DFT results

[r2SCAN+rVV10] butanal adsorbed on bare Cu2O(111), undissociated, 0.81 molecules/nm²: adsorption energy, defined as E(adsorbate/surface) − E(surface) − E(free adsorbate) = -1.33 eV
[CCSD(T)//ωB97X-D3(BJ)] ligand-exchange pathway from In(CH₃)₃ + SiCl₄ to In(CH₃)₂Cl + SiCl₃CH₃ in the gas phase (remark: not checked against measurements): ΔH_rxn at 298 K = -91.5 kJ mol⁻¹
[r2SCAN+rVV10] am-Al₂O₃ with a surface OH concentration of 7.2 per nm², N atom (bonded to 2 H and N, and to Al of the surface) of intact adsorbed N2H4, adsorbed at an areal density of 0.90/nm² (remark: one small patch, and a learned potential made the glass; the surface is metastable, as it has a lower form): internuclear distance of the nitrogen-hydrogen bond = 1.02 Å, bonded N–N distance = 1.44 Å, d(N–Al_surf) = 2.07 Å, z coordinate relative to the highest non-hydrogen atom of the slab without adsorbate = 0.0 Å
[B2GP-PLYP-D3(BJ)//ωB97X-D3(BJ)] splitting of a free SiFClI₂ molecule into neutral SiFI₂ and Cl fragments (remark: not checked against measurements): bond strength (BDE, 0 K) = 4.46 eV
[ωB97M-V//ωB97X-D3(BJ)] gaseous MnBr3, name: manganese tribromide: Br 4p character of the excess-electron orbital in the relaxed anion = 77 %, Mn 3d character of the excess-electron orbital in the relaxed anion = 22 %, r_rms of the extra electron's orbital in the relaxed anion = 2.4 Å
[ωB97M-V/C-PCM//B3LYP-D4] reaction SiH₂(SiH₃)-SiH₃ + H2O (Si-Si cleavage, aqueous, Si cluster model), model with 3 extra explicit waters, reacting directly in pure water without forming an adduct (remark: this method missed its lab check): Gibbs energy of activation at 25 °C taken as the largest increase from the reactants or any preceding minimum = 142.5 kJ mol⁻¹, per-bond log10 TST rate (rate in s⁻¹) in water alone at T = 25 °C = -12.2
[transition-state theory on r2SCAN+rVV10] bare (110) face of molybdenum, reaction [C2H5O]* + MoO2Cl2 → Cl* + [C2H5O]MoO2Cl* at a full inhibitor layer of ethanol (bound by EtOH → C2H5O* + ½ H2; 5.9 per nm²), A = 1.54 nm², P = 10 Pa (remark: not checked against measurements; from a constrained structure, not a true saddle; the adsorbed precursor is ionized, so this holds only at about one per cell; the top may be a constrained point on the way into the layer; with estimated vibrations): log10(ν / s⁻¹) of the reaction out of the adsorbed state at 400 °C = 12.2, log10 k_fwd (k_fwd in s⁻¹, adsorbed reactant) at 400 °C = 8.0
[r2SCAN+rVV10] amorphous HfO₂ film surface with an areal OH density of 6.7/nm², reaction OH* + FC6H4NH2 → C6H5FN* + H2O, surface cell area 1.19 nm² (remark: one patch of a glass that a learned potential made): dTS(H–O) of the bond formed in the reaction = 1.11 Å, dTS(Hf–N) of the bond formed in the reaction = 2.29 Å, N–H separation at the saddle point for the bond that breaks = 1.44 Å, minimum possible magnitude of the transition state's imaginary frequency = 363 cm^-1
[HSE06] 4H-SiC, nitrogen in an interstitial position adjacent to nitrogen in an interstitial position, 4H polytype, charge -1, spin 1/2, about C1 symmetry, nucleus: N with 1 C at 1.38 Å and 3 Si at 1.80 to 2.01 Å, part of the defect and with the most spin (remark: this charge is never the stable one): integrated p spin density inside the atomic PAW sphere = 0.287 electrons
[RPBE ΔSCF on r2SCAN+rVV10 geometries] adsorbate-free Ru (0001) facet, O atom (bonded to 3 Ru of the surface) of the adsorbed product of the step OMe* → O* + CH3* (earlier: OMe is adsorbed alone), adsorbed at an areal density of 0.99/nm² (remark: not checked against measurements; the product may have lower forms): core-level O 1s binding-energy shift (relative to O bonded to H and C in gaseous MeOH, after adding the adsorbate-free surface's work function) = -3.77 eV
[HSE06 on r2SCAN geometries] amorphous mixed oxide of indium, gallium and zinc in the atomic proportions 2:1:1, Zn atom (bonded to 4 O; 3.96 Å from the defect) at interstitial H (charge +1; as a hydroxyl; nearest metals In at 2.6 Å, Ga at 2.6 Å, In at 2.6 Å, Ga at 2.6 Å and In at 2.9 Å) (remark: such values missed their lab check; a learned potential made the glass; includes a lasting rearrangement of the glass): QCC C_Q for Zn-67 = 29.2 MHz
[r2SCAN + SOC + Boltzmann transport with a constant mean free path] CaNiGe2 in Cmcm, r2SCAN structure, axes c < a < b (remark: the same calculation in r2SCAN missed its lab check; a component's sign depends on the scattering that is assumed): ordinary low-field Hall coefficient RH for B ∥ a at 295 K (negative for electrons) = 2.54 ×10⁻¹⁰ m³/C, 295 K ordinary Hall coeff. (low field, B along b, − for electrons, + for holes) = -0.835 ×10⁻¹⁰ m³/C, low-field ordinary Hall coefficient RH at 295 K for B ∥ c = 2.13 ×10⁻¹⁰ m³/C, directionally averaged low-field Hall coefficient R0 at T = 295 K = 1.28 ×10⁻¹⁰ m³/C
[B3LYP-D4/C-PCM] the second intermediate in the aqueous cleavage of the Si-Si bond of SiH2(OH)-SiH2SiH3 (a cluster model of silicon) by HF, 3 further explicit waters, etchant at 1 mol/L, associative path; at this point: with the bond broken and a new group on the center: r(Si–Si_leaving) = 4.051 Å, silicon–fluorine distance in the new bond = 1.634 Å, bond angle between the newly attached and departing groups = 95 degrees
[RPBE on rev-vdW-DF2 geometries] single Y atom on freestanding monolayer 1H-TaS₂ with an O_S substitutional defect in the upper face (remark: not checked against measurements): out-of-plane diffusion barrier across the sheet from the top side, from the landing site = 3.73 eV, activation energy for passing through the sheet from below, starting from the landing site = 3.21 eV
[ωB97X-D3(BJ)] gaseous MoCp2F2, name: bis(cyclopentadienyl)difluoromolybdenum: zero point energy (ZPE) = 4.818 eV
[B2GP-PLYP-D3(BJ)//ωB97X-D3(BJ)] gaseous ZrCl(OH), name: chloro(hydroxo)zirconium (remark: not checked against measurements; a ground state's spin is unsure; not a one-electron transition, so may not be a spectrum's first strong band): vertical ionisation energy (VIE) = 6.96 eV